Crystal  Space group  Case  Functional  Remark  Result
interstitial H in amorphous In-Ga-Zn-O with an In:Ga:Zn atomic ratio of 1:3:6  -  model 3 (154 atoms/cell), Fermi level at EC, reservoir ½H2  HISS  a learned potential made the glass; not checked against measurements  formation energy E^f[X^q] of the lowest-energy site, q = +1 -0.41 eV; energy of formation at the most favourable site (charge -1, only the hydride included at -1) -0.04 eV; E_form at the most stable site (OH beside 2 trapped e⁻, q = -1) 0.34 eV
borophosphosilicate glass with three B and two P to 14 Si (modelled as Si28B6P4O75)  -  one CO molecule, at one cell's lowest site, centred 2.86 Å from the nearest atom of the undisturbed glass, closest contact C to O 2.87 Å  PBE0-D3(BJ) on r²SCAN+rVV10 geometries  not checked against measurements; the glass is a bond-switching model  dissolution energy (referenced to the free gas, negative if favorable) -0.24 eV
reaction cyclo[CH(SiCl)CHCHCHCH]* → cyclo[CH(Si)CHCHCHCH]* + Cl* on Si-terminated C49-TiSi2(021) (axes a < c < b)  -  -  optB88-vdW//rev-vdW-DF2  the same calculation in rev-vdW-DF2 missed its lab check  forward activation barrier from the adsorbed reactant 0.65 eV
Al7BN8  Cm, monoclinic  phosphorus incorporated on the boron sublattice (PB), ordered alloy  G0W0@r²SCAN + r²SCAN relaxation energies  the host's gap may be too narrow; not converged with the cell's size; not checked against measurements  trap level Et − Ev (0/2+) 3.68 eV; trap level Et − Ev (2-/0) 4.48 eV
a-HfSiO4  -  reaction Si-O + H2 → Si-H + H-O of one molecule with one Si-O bond, at one 1.62 Å bond between the attacked Si (bonded to 4 O) and the leaving O (bonded to 1 Si and 2 Hf, at 98° and 155° to the bond), selected for its low transition state  r²SCAN+rVV10  this method missed its lab check on reaction energies; a learned potential made the glass; other bonds change too; the search is unsure in glasses with a metal; the attacked bond doesn't fully break  energy change on reaction, starting from the free gas and the gas-free glass (negative when favoured) 0.75 eV
near-interface Si dangling bond with two C and one N back-bonds at nitrided SiO2 on 4H-SiC(11-20)  -  0.6 Å into the 4H-SiC from interface 2, total charge 0, reaction: Si• + H2 → Si-H + H  r²SCAN+rVV10  one path at one site in one model; the end was held apart, and is no minimum; the same calculation in HSE06 missed its lab check  relative energy of the final state (zero: separated neutral dangling bond and H2 gas molecule) 0.74 eV
cyclo[CH(SiCl3)CHCHCHCH] adsorbed on Ni-terminated δ-Ni2Si(100) (axes b < a < c)  -  -  detailed balance with unit sticking on r²SCAN+rVV10//rev-vdW-DF2  the same calculation in rev-vdW-DF2 missed its lab check on binding energies  log10(kd/s⁻¹) for desorption at 200 °C -6.7; log10(kd/s⁻¹) for desorption at 300 °C -2.2; log10(kd/s⁻¹) for desorption at 400 °C 0.8
nitrogen substituting for oxygen in amorphous indium gallium oxide with In:Ga = 1:5  -  O position with first-shell Ga at 1.80, 1.85, 1.95 Å in the undefected host, EF at the CB minimum, (1/2)N2 and (1/2)O2 as energy references  r2SCAN  a learned potential made the glass; not checked against measurements, and a related check on crystals missed; a single hole may be bound too weakly; one site in one model  energy required to form the defect in charge state 0 4.75 eV
alpha-quartz SiO2  P3221  Y on Si's site, charge 0, spin 1/2, about C1 symmetry, nucleus: O with 1 Si at 1.67 Å and 1 Y at 2.59 Å, with the most spin  HSE06  -  isotropic ¹⁷O hyperfine constant A_iso -44.2 MHz; anisotropic part b of the ¹⁷O hyperfine interaction (A∥ = a_iso + 2b) -133 MHz; oxygen-17 quadrupole coupling constant (QCC) -15.2 MHz; η 0.54; net unpaired spin inside the atomic Voronoi polyhedron 0.910 electrons; integrated s spin density inside the atomic PAW sphere 0.012 electrons
Rh(CH3NC(CH3)NCH2)(CO)2 adsorbed on Rh(111) precovered with 23.5 B per nm²  -  simulation cell of 1.57 nm² in the surface plane  r²SCAN+rVV10//rev-vdW-DF2  the same calculation in rev-vdW-DF2 missed its lab check on clean surfaces; the surface itself rearranges; the layer rearranges into a lower form than its reference; an adsorbed state may be short-lived; the search may have missed a lower arrangement of the layer; the slab's lower magnetic state isn't used  ΔE_form, energy zero set by solid Rh and CH4, NH3, H2O and H2 gases 6.78 eV
splitting of chemisorbed CH3CCHC(CH2)O into adsorbed CH3CCHCCH2 and an oxygen adatom on Si-terminated NiSi2(111)  -  -  harmonic transition-state theory on RPBE//rev-vdW-DF2  the barrier may be too low, as DFT didn't follow the whole path  lg(k_fwd/s⁻¹) at 200 °C 4.8; lg(k_fwd/s⁻¹) at 300 °C 6.3; lg(k_fwd/s⁻¹) at 400 °C 7.4; log10 of the reverse rate constant in s⁻¹ at 300 °C, per site at unit coverages 5.4
aqueous conversion of [PbCl3]⁻ (trigonal pyramidal, singlet) to [PbCl3(H2O)]⁻ (seesaw, singlet)  -  H₂O(l) used to balance the equation  r²SCAN-D4/SMD//B3LYP-D4 with no outer waters  not checked against measurements  standard Gibbs energy change at 25 °C 23.9 kJ/mol
Hf2Co  Fd-3m  r2SCAN structure  HSE06 + Boltzmann transport with a constant mean free path  the same calculation in r2SCAN missed its lab check  effective carrier density derived from the magnitude of the averaged Hall coefficient at 295 K 4.59 ×10²² cm⁻³; μH(295 K) per nm of mean free path 0.610 cm² V⁻¹ s⁻¹
two-atom system of uncharged Sc and Zr in free space  -  lowest electronic state found, relative to the separated-atom limit  scalar-relativistic CCSD(T)  not checked against measurements  pair potential V(r) at r = 0.9 Å 195.6 eV; pair potential V(r) at r = 1 Å 125.1 eV; pair potential V(r) at r = 1.1 Å 80.58 eV; pair potential V(r) at r = 1.2 Å 52.25 eV; pair potential V(r) at r = 1.3 Å 33.72 eV; pair potential V(r) at r = 1.4 Å 21.44 eV
indium zinc oxide (amorphous, 2 In per 1 Zn)  -  In atom (bonded to 5 O; to 6 O without the defect; 3.79 Å from the defect) at interstitial H (charge -1; as a hydroxyl; nearest metals Zn at 2.5 Å, Zn at 2.6 Å, In at 2.6 Å, In at 2.6 Å and In at 2.8 Å)  r2SCAN  not checked against measurements; a learned potential made the glass; it may ionize in a larger cell; metals trap two of the electrons, and in HSE06 such forms are almost never as stable as charge +1; includes a lasting rearrangement of the glass; without the cell's charged background, about 0.2 eV higher per unit of positive charge; with the core hole its sign may differ  initial-state In 1s core-level shift (CLS) from the mean In binding energy in the defect-free film -0.18 eV; initial-state In 1s core-level binding energy shift relative to the same atom in the defect-free structure -0.30 eV
gas-phase electron–SiBr3 collision process yielding the SiBr2⁺ fragment ion, a neutral Br atom and 2 free electrons  -  -  ωB97M-V//ωB97X-D3(BJ)  not checked against measurements  0 K thermochemical threshold energy 11.27 eV